Computed values

Within r²SCAN, TaB2PO8 (R3) is found to have a high-frequency dielectric constant of 2.37.